First-principles data

At the DFT (r2SCAN) level, CuPbS₃ (P2₁/m) (remark: doubtful: the cell's symmetry or starting geometry may have kept it from a lower structure) shows a mean density of states in a window of roughly ±0.2 eV centred on EF of 0.467 states/eV per atom.

According to HSE12s, 1T-PdSe₂ (P3̄m1) (+2.4% axial strain along [0001] at fixed cross-section) has a mean density of states in a window of roughly ±0.2 eV centred on EF of 0.295 states/eV per atom and a ⟨vF⟩ of 4.590 10⁵ m/s.

At the vdW-DF-cx level, tetragonal CrB (I41/amd) (at 10 GPa) shows a mean density of states in a window of roughly ±0.2 eV centred on EF of 0.492 states/eV per atom.

According to AM05, Zn4HgO5 (C2/m) has a mean density of states in a window of roughly ±0.2 eV centred on EF of 0.151 states/eV per atom.

At the DFT-PBEsol level, Lu₄ScAl₅ (P4/mmm) (using the Lu₄ScIn₅ cell parameters) shows a mean density of states in a window of roughly ±0.2 eV centred on EF of 0.720 states/eV per atom.

According to DFT (r2SCAN), Sr₄Au₃Sb (I4/mmm) (biaxial ε∥ = +2%, (001) plane) has a mean density of states in a window of roughly ±0.2 eV centred on EF of 0.524 states/eV per atom, an energy relative to the unstrained structure of 5.561 meV atom⁻¹ and an average in-plane normal stress (+ tensile, − compressive) of 1.479 GPa.

At the hybrid DFT (HSE06) level, Ag₃Al₅ (Pmmm) (using the Ag₃Sn₅ cell parameters) shows a mean density of states in a window of roughly ±0.2 eV centred on EF of 0.394 states/eV per atom.

According to DFT-PBEsol, MnFe₄PdPt₂ (Pmmm) (using the MnFe₄PdNi₂ cell parameters) (remark: doubtful) has a mean density of states in a window of roughly ±0.2 eV centred on EF of 0.796 states/eV per atom, a spin polarisation near the Fermi level of -28.42 % and a max. atomic spin moment ms of 2.541 Bohr magnetons.

At the DFT (r2SCAN) level, WGe2 (I4/mmm) (-1.2% biaxial strain in the (110) plane) shows a mean density of states in a window of roughly ±0.2 eV centred on EF of 0.184 states/eV per atom, a ⟨vF⟩ of 4.735 10⁵ m/s, an energy relative to the unstrained structure of 6.635 meV atom⁻¹ and an average in-plane normal stress (+ tensile, − compressive) of -6.171 GPa.

At the SOGGA11 level, Ag8Sn (I4/mmm) (remark: doubtful) shows a mean density of states in a window of roughly ±0.2 eV centred on EF of 0.251 states/eV per atom.

At the DFT (LDA) level, Sb₂AlP₂As (I4/mmm) (remark: doubtful) shows a mean density of states in a window of roughly ±0.2 eV centred on EF of 0.212 states/eV per atom.

According to rMS-RPBEl, LaPtGa2 (Cmmm) (-1.5% biaxial strain in the (010) plane) has a mean density of states in a window of roughly ±0.2 eV centred on EF of 0.526 states/eV per atom, an energy relative to the unstrained structure of 5.542 meV atom⁻¹ and an average in-plane normal stress (+ tensile, − compressive) of -2.870 GPa.

According to DFT (r2SCAN), BaPd₂ (P6/mmm) has a mean density of states in a window of roughly ±0.2 eV centred on EF of 0.225 states/eV per atom, a G_VRH of 22.22 GPa, an aggregate Young's modulus Y (VRH) of 59.44 GPa, an elastic constant C11 of 115.4 GPa, an elastic constant C12 of 70.21 GPa and an elastic constant C13 of 33.01 GPa.

According to DFT (r2SCAN), Nb₆AgPd₃ (Amm2) has a mean density of states in a window of roughly ±0.2 eV centred on EF of 0.716 states/eV per atom, a G_VRH of 60.28 GPa, an aggregate Young's modulus Y (VRH) of 162.6 GPa, a Poisson's ratio νH in the Hill approximation of 0.349, a longitudinal wave speed cL in a polycrystal of 5.194 km s⁻¹ and an isotropic aggregate VS of 2.503 km s⁻¹.

At the DFT-PBEsol level, Ti₅Ru₃ (Im3̄m) shows a mean density of states in a window of roughly ±0.2 eV centred on EF of 1.104 states/eV per atom, a spin polarisation near the Fermi level of -2.07 %, a G_VRH of 69.73 GPa, an aggregate Young's modulus Y (VRH) of 187.1 GPa, an elastic constant C11 of 333.1 GPa and an elastic constant C12 of 128.2 GPa.

At the rMS-RPBEl level, TaRhCoZn (F4̄3m) shows a mean density of states in a window of roughly ±0.2 eV centred on EF of 0.382 states/eV per atom, a ⟨vF⟩ of 3.317 10⁵ m/s, a spin polarisation near the Fermi level of 93.37 % and a max. atomic spin moment ms of 1.143 Bohr magnetons.

At the DFT-PBEsol level, Ru₅Ge₂Si₃ (P2/m) shows a mean density of states in a window of roughly ±0.2 eV centred on EF of 0.169 states/eV per atom.

At the hybrid DFT (HSE06) level, Zr₅WZn₂ (I4/mmm) shows a mean density of states in a window of roughly ±0.2 eV centred on EF of 0.882 states/eV per atom.

According to DFT (r2SCAN), CrAg2 (Cmcm) (remark: not the ground state) has a mean density of states in a window of roughly ±0.2 eV centred on EF of 0.428 states/eV per atom, a spin polarisation near the Fermi level of 12.87 % and a max. atomic spin moment ms of 4.052 Bohr magnetons.

At the HSE03 level, Ti3Pd5 (P4/mmm) (+1.2% uniaxial strain along [100]) shows a mean density of states in a window of roughly ±0.2 eV centred on EF of 0.521 states/eV per atom, an energy relative to the unstrained structure of 0.320 meV atom⁻¹ and a uniaxial stress (tension positive) of 0.611 GPa.

At the SCAN level, Ba2MoAgO6 (C2/m) shows a mean density of states in a window of roughly ±0.2 eV centred on EF of 0.321 states/eV per atom.

At the MS0 level, alpha-NbPd₃ (biaxial ε∥ = -3%, (110) plane) shows a mean density of states in a window of roughly ±0.2 eV centred on EF of 0.411 states/eV per atom and a ⟨vF⟩ of 4.797 10⁵ m/s.

According to TASK, V₂GaC (P6₃/mmc) (+2% (0001) biaxial strain, out-of-plane dimension fixed) has a mean density of states in a window of roughly ±0.2 eV centred on EF of 0.564 states/eV per atom.

According to WC, Fe2MnPt (Fm-3m) has a mean density of states in a window of roughly ±0.2 eV centred on EF of 0.767 states/eV per atom, a ⟨vF⟩ of 3.070 10⁵ m/s, a spin polarisation near the Fermi level of -44.47 % and a max. atomic spin moment ms of 3.081 Bohr magnetons.